DFT results

When a surface Hf atom (bonded to 6 O, and to O of the adsorbate; 3.0 Å below the adsorbate-free surface's top heavy atom) beside intact adsorbed SiMe3(OH) on amorphous HfO2 with 6.7 OH groups/nm² (at a coverage of 0.84/nm²) is calculated with HSE06 ΔSCF on r2SCAN+rVV10 geometries (remark: its lab check passed, but had no case like this; one small patch, and a learned potential made the glass; its calibration, in a metal, may not carry over; less sure for a transition metal in a compound), the Hf 4f7/2 binding energy (referenced to the vacuum level of the adsorbate-free surface, calibrated to one measured line) is 20.97 eV.